Computed values

Q: What does DD-RSH-CAM with spin-orbit coupling give for AgTaO3 in R-3?
A: The theoretical band gap is 5.15 eV.

Task: estimate the hybrid DFT (HSE06) result for LuInN2 in R-3m.
Answer: theoretical band gap 2.61 eV